DFT results

According to HSE06, La2Sb(100) (P4/nmm) (film thickness 9.2 Å) (remark: doubtful: it includes the strain energy of another functional's geometry) has a surface energy of 0.8 J/m².

According to DD-r²SCANH, Ga substituting for Zn in Rb2ZnPo2 (Ibam) (1 in 6) has a computed widest gap near the Fermi level of 1.209 eV, a computed gap between filled and empty levels of 0.916 eV, a net spin moment of the cell of 1 μB and a largest spin moment on one atom of 0.178 μB.

At the PBEsol level, Na4Ag2I5Cl (C2/m) shows a bulk modulus of 21 GPa.

According to HSE06, a neutral N-site vacancy (VN) (next to 3 Hf and 3 Zr) in Hf3ZrC3N (Cm) (48-atom simulation cell) has a density of states within about 0.4 eV of the Fermi level of 0.134 states/eV per atom.

According to r2SCAN, Bi substituting for Zr (site 1 of 2) in Zr4SnS8 (R-3m) (1 in 8) has a substitution energy of 4.0 eV.

At the HSE06 level, Nb3MoRu(001) (Cmcm) (film thickness 9.0 Å) shows a density of states within about 0.2 eV of the Fermi level of 0.636 states/eV per atom.

According to HISS, MgZn2Te3(110) (Cmc21) (film thickness 12.8 Å) has an ionization energy of 6.3 eV.

At the r2SCAN level, a neutral Al vacancy (next to 6 Al, 6 Pt and 1 Rh) in RhPt3Al4 (R3) (32-atom cell) shows a density of states within about 0.4 eV of the Fermi level of 0.404 states/eV per atom.

At the r²SCAN+D3(BJ) level, SrO3(100) (Aea2) (film thickness 11.7 Å) shows an electron affinity of 1.4 eV.

At the LDA level, the (100) surface of BaCuSn (P4/nmm) (11.7 Å film) (remark: doubtful: it includes the strain energy of another functional's geometry) shows a surface energy of 0.9 J/m².

According to GAM, Cu2Al2SeTe3 (C2) has a formation energy of 0.0 eV per atom.

According to HSE06, MgSbSe2I (C2/m) has a lattice constant a of 13.54 Å, a lattice constant b of 4.038 Å, a lattice constant c of 10.37 Å, a density of 5.052 g/cm³, a mean distance to the nearest neighbour of 2.693 Å and a β of the conventional cell of 91.66 °.

At the PBEsol level, substitutional Se on the P site (SeP) (site 2 of 5) in In4Ga2P5As (Cm) (sublattice concentration 1/15) (remark: doubtful) shows a substitution energy of 0.3 eV.

At the optB88-vdW level, Pd2Ni(100) (I4/mmm) (film thickness 6.8 Å) shows a work function of 4.6 eV.

According to PBEsol, Mn2FePdNi8 (Amm2) has a density of states within about 0.4 eV of the Fermi level of 0.920 states/eV per atom, a spin polarisation near the Fermi level of -5.60 % and a largest spin moment on one atom of 3.321 μB.

At the LDA level, the (100) surface of La3Bi2Te (Immm) (9.2 Å film) shows a density of states within about 0.2 eV of the Fermi level of 0.556 states/eV per atom.